First-principles data

Crystal; Space group; Case; Theory; Index of refraction n(λ → ∞) at the independent-particle level; Long-wavelength birefringence in the independent-particle approximation
monoclinic Pr2CuFeO6; P21/c; gap: HSE06, wavelength: 589, thickness: 30; r²SCAN+U with independent particles and HSE06's gap, at long wavelengths; 2.83; 0.053